Calculated properties

compound & system & theory & remark & Bader atomic charge q(C) in the electronic ground state [e] & Bader atomic charge q(C) in the core-hole final state, hole charge counted [e] & adsorbate Bader electron gain in the core-hole state (overstates charge transfer) \\
\hline
α-cristobalite SiO2(101) with 4.9 single silanols per nm² & C atom (in C6H17N2OZr; bonded to 3 H and N; C-N 1.45 Å) of the adsorbed product of the step O-Zr(NEtMe)3* + H2O → O-Zr(NEtMe)2(OH)* + HNEtMe (earlier: Zr(NEtMe)4 binds at O-H and loses NEtMe as HNEtMe), coverage 0.61 per nm² & r²SCAN on r²SCAN+rVV10 geometries & the product may have lower forms & 0.35 & -0.76 & 0.09 \\